Computed values

r2SCAN+rVV10 run on pseudomorphic Ir/Pd(110), 2 atomic layers (remark: the slab's magnetism may be an artefact) finished: work function = 5.25 eV, shortest adlayer–Pd(substrate) interatomic distance, first adlayer = 2.89 Å, Bader charge per atom in the first layer = -0.02 e, absolute Hirshfeld spin moment per atom of the top layer = 0.31 μ_B, surface-layer d-band centre with respect to the Fermi level = -2.32 eV
ωB97M-V//ωB97X-D3(BJ) run on dissociation of WO2I into WO2 and I in the gas phase (remark: not checked against measurements; spin-contaminated) finished: energy required to break the bond at T = 0 K = 3.34 eV